{"formula": "Mo(110)-(2×1) with 0.5 ML of O in threefold hollow sites", "case": "C atom (in C4H10AlO; bonded to 3 H and C; one of 2 alike) of reacted AlMe2(OiPr) (split into C4H10AlO (on Mo and O) and CH3 (on Mo)), at a coverage of 0.89/nm²", "xc": "RPBE ΔSCF on r²SCAN+rVV10 geometries", "remark": "its lab check passed, but had no case like this; other products may be lower; the hole is probably overscreened in this small cell", "core-level C 1s binding energy (from the Fermi level, calibrated to one measured line) [eV]": 285.25}